First-principles data

rock-salt CsH (space group Fm-3m) | PBEsol's bands and phonons, by Fröhlich's formula | Fröhlich coupling α of the more strongly coupled carrier: 2.1